According to harmonic transition-state theory on RPBE//rev-vdW-DF2, cyclo[CH2CH2CH2CH2CH2]* → cyclo[CH2CH2CH2CH2CH]* + H* on Ni-terminated δ-Ni2Si(100) (axes b < a < c) has a log10 of the forward rate constant in s⁻¹ (200 °C) of 2.0, a log10 of the forward rate constant in s⁻¹ (300 °C) of 3.8, a log10 of the forward rate constant in s⁻¹ (400 °C) of 5.0, a log10 of the backward rate constant in s⁻¹ (300 °C, per site at unit coverages) of 8.9 and a log10 of the reaction probability per collision from the gas (300 °C) of -13.3.

According to harmonic transition-state theory on RPBE//rev-vdW-DF2, the formation of 2 OH* from H2O* and O* on the Mo(110) facet (remark: a lower minimum lies just before the saddle) has a log10 of the forward rate constant in s⁻¹ (200 °C, per site at unit coverages) of 7.9, a log10 of the forward rate constant in s⁻¹ (300 °C, per site at unit coverages) of 8.5 and a log10 of the forward rate constant in s⁻¹ (400 °C, per site at unit coverages) of 9.0.

According to harmonic transition-state theory on r2SCAN+rVV10//rev-vdW-DF2, the loss of one Cl atom from adsorbed Zn(C2H5)2Cl to the Ru(0001) surface, leaving Zn(C2H5)2* and Cl* (remark: the same calculation in rev-vdW-DF2 missed its lab check on barriers; a reactant or product has no intact minimum; further bonds break past the saddle) has a log10 of the forward rate constant in s⁻¹ (200 °C) of 11.1, a log10 of the forward rate constant in s⁻¹ (300 °C) of 11.4 and a log10 of the forward rate constant in s⁻¹ (400 °C) of 11.6.

According to harmonic transition-state theory on r2SCAN+rVV10//rev-vdW-DF2, dissociation of adsorbed CH2C into CHC* and H* on Si-terminated TaSi2(10-12) (remark: the same calculation in rev-vdW-DF2 missed its lab check on barriers; the surface itself rearranges) has a log10 of the forward rate constant in s⁻¹ (200 °C) of 2.6, a log10 of the forward rate constant in s⁻¹ (300 °C) of 4.5, a log10 of the forward rate constant in s⁻¹ (400 °C) of 5.9 and a log10 of the backward rate constant in s⁻¹ (300 °C, per site at unit coverages) of 3.0.

At the harmonic transition-state theory on r2SCAN+rVV10//rev-vdW-DF2 level, the reaction CH2CHCH(CH2)O* → CH2CH(O)CHCH* + H* on Ir(111) (remark: the same calculation in rev-vdW-DF2 missed its lab check on barriers) shows a log10 of the forward rate constant in s⁻¹ (200 °C) of 8.8, a log10 of the forward rate constant in s⁻¹ (300 °C) of 9.6, a log10 of the forward rate constant in s⁻¹ (400 °C) of 10.1 and a log10 of the backward rate constant in s⁻¹ (300 °C, per site at unit coverages) of 7.5.

According to harmonic transition-state theory on optB88-vdW//rev-vdW-DF2, SiCl2I* dissociation to SiClI* + Cl* on Si-terminated IrSi(011) (cell axes ordered b < a < c) (remark: the same calculation in rev-vdW-DF2 missed its lab check on barriers) has a log10 of the forward rate constant in s⁻¹ (200 °C) of 11.4, a log10 of the forward rate constant in s⁻¹ (300 °C) of 11.6, a log10 of the forward rate constant in s⁻¹ (400 °C) of 11.8 and a log10 of the backward rate constant in s⁻¹ (300 °C, per site at unit coverages) of 5.6.

According to harmonic transition-state theory on RPBE//rev-vdW-DF2, the loss of one H atom from adsorbed CH2CN to the W(110) surface, leaving CHCN* and H* has a log10 of the forward rate constant in s⁻¹ (200 °C) of 4.5, a log10 of the forward rate constant in s⁻¹ (300 °C) of 6.0, a log10 of the forward rate constant in s⁻¹ (400 °C) of 7.0 and a log10 of the backward rate constant in s⁻¹ (300 °C, per site at unit coverages) of 4.0.

At the harmonic transition-state theory on optB88-vdW//rev-vdW-DF2 level, the CH2CH(C)O + O → CHCH(C)O + OH reaction with all species adsorbed on Rh(211) (remark: the same calculation in rev-vdW-DF2 missed its lab check on barriers) shows a log10 of the forward rate constant in s⁻¹ (200 °C, per site at unit coverages) of -2.7, a log10 of the forward rate constant in s⁻¹ (300 °C, per site at unit coverages) of 0.1, a log10 of the forward rate constant in s⁻¹ (400 °C, per site at unit coverages) of 2.1 and a log10 of the backward rate constant in s⁻¹ (300 °C, per site at unit coverages) of 1.0.

At the harmonic transition-state theory on RPBE//rev-vdW-DF2 level, the reaction Mo(C6H6)2* → Mo(cyclo[CCHCHCHCHCH])(C6H6)* + H* on Mo/N-terminated β-Mo2N(001) (remark: the reactant is unbound in this method, so this means little) shows a log10 of the forward rate constant in s⁻¹ (200 °C) of 10.4, a log10 of the forward rate constant in s⁻¹ (300 °C) of 10.9 and a log10 of the forward rate constant in s⁻¹ (400 °C) of 11.2.

According to harmonic transition-state theory on optB88-vdW//rev-vdW-DF2, the reaction C2H5* → CH3CH* + H* on Si-terminated CoSi2(111) (remark: the same calculation in rev-vdW-DF2 missed its lab check on barriers) has a log10 of the forward rate constant in s⁻¹ (200 °C) of 5.5, a log10 of the forward rate constant in s⁻¹ (300 °C) of 6.7, a log10 of the forward rate constant in s⁻¹ (400 °C) of 7.6 and a log10 of the backward rate constant in s⁻¹ (300 °C, per site at unit coverages) of 9.7.

According to harmonic transition-state theory on optB88-vdW//rev-vdW-DF2, the reaction Ti(CH3CH(CH3)O)2(NH)* → Ti(CH3CH(CH3)O)2* + NH* on N/Ti-terminated TiN(100) (remark: the same calculation in rev-vdW-DF2 missed its lab check on barriers) has a log10 of the forward rate constant in s⁻¹ (200 °C) of -12.6, a log10 of the forward rate constant in s⁻¹ (300 °C) of -8.3, a log10 of the forward rate constant in s⁻¹ (400 °C) of -5.3 and a log10 of the backward rate constant in s⁻¹ (300 °C, per site at unit coverages) of 6.4.

At the harmonic transition-state theory on r2SCAN+rVV10//rev-vdW-DF2 level, the MoSi2(110) surface step MoOCl3(a) → MoCl3(a) + O(a) (tetragonal phase, Mo/Si-terminated) (remark: the same calculation in rev-vdW-DF2 missed its lab check on barriers; no saddle, as the path falls straight to the products) shows a log10 of the forward rate constant in s⁻¹ (200 °C) of 8.8, a log10 of the forward rate constant in s⁻¹ (300 °C) of 9.4, a log10 of the forward rate constant in s⁻¹ (400 °C) of 9.9, a log10 of the backward rate constant in s⁻¹ (300 °C, per site at unit coverages) of 8.7 and a log10 of the reaction probability per collision from the gas (300 °C) of 0.0.

According to harmonic transition-state theory on rev-vdW-DF2, the reaction Ta(N(CH3)2)2* + H* → Ta(N(CH3)2)* + HN(CH3)2* on Al-terminated Al3Ta(110) (remark: this method missed its lab check on barriers; the saddle is only one stage's, and another may be higher; DFT didn't follow the whole path) has a log10 of the forward rate constant in s⁻¹ (200 °C, per site at unit coverages) of -0.3, a log10 of the forward rate constant in s⁻¹ (300 °C, per site at unit coverages) of 2.3, a log10 of the forward rate constant in s⁻¹ (400 °C, per site at unit coverages) of 4.0 and a log10 of the backward rate constant in s⁻¹ (300 °C, per site at unit coverages) of 5.9.

According to harmonic transition-state theory on r2SCAN+rVV10//rev-vdW-DF2, Al(CH3CH(CH2)CH3)F* → AlF* + CH3CH(CH2)CH3* on the Al/Rh-terminated RhAl(110) surface (remark: the same calculation in rev-vdW-DF2 missed its lab check on barriers) has a log10 of the forward rate constant in s⁻¹ (200 °C) of 8.5, a log10 of the forward rate constant in s⁻¹ (300 °C) of 9.2, a log10 of the forward rate constant in s⁻¹ (400 °C) of 9.7 and a log10 of the backward rate constant in s⁻¹ (300 °C, per site at unit coverages) of 9.5.

According to harmonic transition-state theory on r2SCAN+rVV10//rev-vdW-DF2, BN* → B* + N* on Co/Si-terminated CoSi(100) (remark: the same calculation in rev-vdW-DF2 missed its lab check on barriers; the saddle has no imaginary mode on a rigid slab; the slab's lower magnetic state isn't used) has a log10 of the forward rate constant in s⁻¹ (200 °C) of -6.0, a log10 of the forward rate constant in s⁻¹ (300 °C) of -2.7 and a log10 of the forward rate constant in s⁻¹ (400 °C) of -0.4.

At the harmonic transition-state theory on RPBE//rev-vdW-DF2 level, the reaction TiCl4* → TiCl3* + Cl* on Al-terminated Al3Ti(110) shows a log10 of the forward rate constant in s⁻¹ (200 °C) of 9.2, a log10 of the forward rate constant in s⁻¹ (300 °C) of 9.9, a log10 of the forward rate constant in s⁻¹ (400 °C) of 10.4, a log10 of the backward rate constant in s⁻¹ (300 °C, per site at unit coverages) of 10.9 and a log10 of the reaction probability per collision from the gas (300 °C) of 0.0.